Simulation summary

| formula | space group | functional | computed least direct gap [eV] | computed band gap with spin-orbit coupling [eV] | density [g/cm³] | energy above competing phases [meV/atom] | measured |
|---|---|---|---|---|---|---|---|
| Ba2SiTe4 | P2_1/m | HSE06+D3 | 1.71 | 1.49 | 5.54 | 17 | density = 5.22 g/cm³ (monoclinic) |